Computed values

When Zn3AgLa2 (space group Fmmm) is calculated with r2SCAN meta-GGA, the density is 6.97 g/cm³, the energy above competing phases is 19 meV/atom, the cohesive energy is 2.88 eV/atom and the states at Fermi level is 0.77 per eV per atom.
When Zr2YN2 (space group Immm) is calculated with r2SCAN meta-GGA, the density is 6.23 g/cm³, the energy above competing phases is 47 meV/atom, the cohesive energy is 6.58 eV/atom and the states at Fermi level is 0.47 per eV per atom.
We ran r2SCAN meta-GGA on Nb6GaC4 (space group P63/mmc) and found that its density is 7.73 g/cm³, its energy above competing phases is 27 meV/atom, its cohesive energy is 7.17 eV/atom and its states at Fermi level is 0.50 per eV per atom.
When Mg6Se5S (space group P31m) is calculated with r2SCAN meta-GGA, the density is 3.09 g/cm³, the energy above competing phases is 6 meV/atom and the cohesive energy is 3.66 eV/atom.